Calculated properties

1. Fe₂MnSi (space group Fm-3m), (331) slab: r2SCAN WF 4.23 eV
2. TiNbO₄ (space group I-4m2), (100) slab: r2SCAN WF 3.52 eV
3. MgPdAs (space group I4/mmm), (112) slab: r2SCAN WF 4.88 eV
4. BaOsIrB₂ (space group I-4m2), (001) slab: r2SCAN WF 1.92 eV
5. VPd₃ (space group P6₃/mmc), (0001) slab: r2SCAN WF 4.83 eV
6. L10 MnGa, (201) slab: r2SCAN WF 4.33 eV
7. Co₃Ni (space group Pm-3m), (221) slab: r2SCAN WF 4.64 eV
8. Fe₂Pt₃ (space group Fdd2), (100) slab: r2SCAN WF 5.08 eV
9. Rh₂Ge (space group Fm-3m), (110) slab: r2SCAN WF 4.78 eV
10. Nb6PtAl (space group Pm-3), (321) surface: r2SCAN WF 3.83 eV
11. In4GeTe5 (space group I4/m), (211) surface: r²SCAN+rVV10 WF 4.39 eV
12. HfTi₂Nb₄Mo (space group C2/m), (10-1) slab: r2SCAN WF 4.06 eV
13. ordered Mg₀.₇₅Hg₀.₂₅ (space group Pm-3m), (111) slab: r2SCAN WF 3.95 eV
14. PtAu4 (space group I4/mmm), (103) surface: r2SCAN WF 5.24 eV
15. Li₄IrGa₂ (space group R-3m), (0001) slab: r2SCAN WF 2.92 eV
16. Sc₄Te₄Se (space group C2/m), (001) slab: r²SCAN+rVV10 WF 4.40 eV
17. YNiZnSi₂ (space group I-4m2), (112) slab, ISPIN = 1: r2SCAN WF 4.42 eV
18. HfTaCo (space group P4/mbm), (100) slab, ISPIN = 1: r2SCAN WF 3.90 eV
19. IrGeP (space group Pmn21), (110) surface: r2SCAN WF 4.93 eV
20. LiThSb2 (space group I4/mmm), (114) surface: r²SCAN+rVV10 WF 3.73 eV
21. Ni₂Be₂P (space group I4mm), (110) slab, ISPIN = 1: r2SCAN WF 4.94 eV
22. TlCd₄O₄ (space group I4/m), (110) slab: PBEsol WF 3.52 eV
23. RuAsTe (space group P21/c), (100) surface: r²SCAN+rVV10 WF 4.83 eV
24. Nb4BAs3 (space group P63/mmc), (11-20) surface: PBEsol WF 4.14 eV